[r2SCAN+rVV10] wurtzite CoO(0001) with 5.7 bridging OH per nm² (a model of native cobalt oxide), reaction HfCl4 → HfCl3* + Cl* at a full inhibitor layer of (dimethylamino)trimethylsilane (bound by SiMe3(NMe2) + H* → SiC3H9* + C2H7N; 2.8 per nm²), lateral cell area: 1.40 nm²: net Bader charge of the reacting Co atom at the TS = 1.28 e, net Bader charge of the reacting O atom at the TS = -1.28 e, net Bader charge of the reacting Hf atom at the TS = 2.43 e, net Bader charge of the reacting Cl atom at the TS = -0.68 e